Crystal & Space group & System & Functional & Remark & Result \\
\hline
LaN$_2$ & C2/c, No. 15 & (010) surface, 8.2 Å thick layer & r2SCAN meta-GGA & - & E$_{vac}$ − E$_F$ 2.3 eV \\
Ga$_4$AlP$_4$Sb & Cm, No. 8 & (010) surface, 7.9 Å thick layer & DFT (PBEsol) & - & CBM depth below vacuum 4.2 eV \\
Ba$_3$Sr$_2$CaO$_6$ & P-62m, No. 189 & - & optB88-vdW & doubtful: it includes the strain energy of another functional's geometry & formation enthalpy -3.0 eV/atom \\
Sc$_8$Sn$_3$GeSe$_4$ & R-3m, No. 166 & - & r²SCAN-L & doubtful: it includes the strain energy of another functional's geometry & E$_{mix}$ (ref. Sc$_2$GeSe and Sc$_2$SnSe, both R-3m) -11.96 meV per atom \\
Ir & R-3m & (0001) surface, 13.3 Å film & HISS & doubtful: it includes the strain energy of another functional's geometry & surface energy γ 2.5 J/m² \\
D019 WCo$_3$ & - & vanadium-for-Co substitution, sublattice concentration 1/18 & DFT (PBEsol) & - & lattice parameter along the a axis 5.061 angstrom; unit-cell edge length c 4.071 angstrom; avg. dopant–NN distance (12 neighbors) 2.536 angstrom; ΔV$_{atom}$/V$_{atom}$ 1.241 % \\
SrV$_2$O$_5$ & Pmmn, No. 59 & Fe$_\text{V}$ defect, sublattice concentration 1/8 & vdW-DF2 & doubtful: it includes the strain energy of another functional's geometry & substitution energy 3.4 eV \\
Y2Ni12P7 & P-6 & Cl substituting for P (3-fold site), 1 in 14 & GAM & - & mean density of states in a window of roughly ±0.4 eV centred on E$_F$ 0.590 states/eV per atom \\